First-principles data

We ran GFN1-xTB (tight binding) on fcc W (remark: doubtful: the cell is unstable against strain in DFT) and found that its bulk modulus B0 is 287 GPa. In experiments on W (Im-3m), the bulk modulus is 300 GPa (single crystal, from elastic constants).